DFT results

MACE-MPA-0 (machine-learned potential) run on SrNb2O6 (strontium metaniobate) [Pbam, orthorhombic] finished: ΔEf = -2.94 eV atom⁻¹
r²SCAN run on BiBr6Fr [R-3, rhombohedral] (remark: doubtful) finished: hole effective mass (harmonic mean over directions) = 2.140 mₑ
GFN1-xTB (tight binding) run on NTi6 [P-31m, trigonal] (remark: without LO-TO splitting) finished: highest phonon wavenumber at q = 0 (without LO–TO splitting) = 327 cm^-1
PBEsol run on WC-type niobium nitride, pressurized to 2.5 GPa (remark: without LO-TO splitting) finished: highest phonon wavenumber at q = 0 (without LO–TO splitting) = 557 cm^-1
PBEsol run on ordered Rb0.5Na0.5ZnAs [P-3m1, trigonal] finished: calculated minimum direct band gap = 0.378 eV
PBEsol run on Ag2AlPd2 [I4/mmm, tetragonal] finished: D(E) averaged from about 0.2 eV below to about 0.2 eV above EF = 0.272 states/eV per atom, Voigt–Reuss–Hill shear modulus = 50.88 GPa, E_Hill = 136.9 GPa, C11 = 222.8 GPa, C12 = 92.04 GPa, C13 = 130.6 GPa
GFN1-xTB (tight binding) run on ordered Al0.5Ga0.5P0.5As0.25Sb0.25 [Pmm2, orthorhombic] finished: incompressibility = 67 GPa
r²SCAN+D3(BJ)+SOC run on Ru6TiW [P-6m2, hexagonal] finished: calculated bandgap = 0.00 eV
TM run on Mg3MoP4 [Pmn21, orthorhombic], [100] axis strained uniaxially by +1% finished: E_strain = 0.239 meV per atom, longitudinal stress in uniaxial tension (+) or compression (−) = 0.337 GPa
PBEsol run on AgCaNiSi2 [I-4m2, tetragonal] finished: incompressibility = 105 GPa
LDA run on Al2Ga2N3P [Cm, monoclinic] finished: D(E) averaged from about 0.2 eV below to about 0.2 eV above EF = 0.035 states/eV per atom
r²SCAN run on GeMg4SSe4 [Cm, monoclinic] finished: ΔEf = -1.21 eV atom⁻¹
PBEsol run on ordered Ba0.5Sr0.5SnS2 [P2/m, monoclinic] finished: frequency of the lowest Γ-point optical mode (negative values denote imaginary frequencies) = -47.25 cm^-1
GW (G₀W₀@PBEsol) run on ordered LiSn0.5Ge0.5SeS [Fmm2, orthorhombic] finished: calculated minimum direct band gap = 2.300 eV
r²SCAN run on C3GeSi5Sn3 [Cm, monoclinic] finished: calculated density = 4.585 g/cc, ⟨dNN⟩ = 2.102 Å, unit cell dimension a = 6.427 Å, cell length b = 11.13 Å, c-axis lattice parameter = 6.491 Å, β angle of the conventional unit cell = 109.3 degrees
MACE-MPA-0 (machine-learned potential) run on BaIn2LaZn2 [P-3m1, trigonal] finished: incompressibility = 32 GPa
MACE-MPA-0 (machine-learned potential) run on ordered Zn0.5Hg0.5SnAs2 [I-4, tetragonal] finished: incompressibility = 52 GPa
HSE06 run on AgAlZr [P-6m2, hexagonal], [0001] axis strained uniaxially by +1.5% finished: D(E) averaged from about 0.2 eV below to about 0.2 eV above EF = 0.444 states/eV per atom, average electron speed at the Fermi level = 5.149 10⁵ m/s, E_strain = 1.561 meV per atom, longitudinal stress in uniaxial tension (+) or compression (−) = 1.365 GPa
BEEF-vdW run on ScRh2Ag [P4/mmm] (remark: without LO-TO splitting) finished: highest phonon wavenumber at q = 0 (without LO–TO splitting) = 213 cm^-1
r²SCAN+D4 run on ordered Ga0.25Al0.75Sb0.5As0.5 [Pmm2, orthorhombic] finished: atomic volume = 25.7 Å^3/atom
PET-OMAD-S (machine-learned potential) run on MoPt2-type Pt2V, biaxial ε∥ = -0.75%, (010) plane (remark: without LO-TO splitting) finished: highest phonon wavenumber at q = 0 (without LO–TO splitting) = 239 cm^-1
r²SCAN+SOC run on HgCdC4N4S4 [I-4] finished: atomic volume = 20.5 Å^3/atom
SCAN+rVV10 run on La2Li3Ru [R-3m, rhombohedral], lattice fixed to that of La2RuZn3 finished: D(E) averaged from about 0.2 eV below to about 0.2 eV above EF = 0.715 states/eV per atom
r²SCAN run on Ba2Au [P-3m1], +1.5% shear strain between [11-20] and [0001] finished: D(E) averaged from about 0.2 eV below to about 0.2 eV above EF = 0.828 states/eV per atom, average electron speed at the Fermi level = 4.285 10⁵ m/s, E_strain = 0.139 meV per atom, shear component of the stress tensor = 0.061 GPa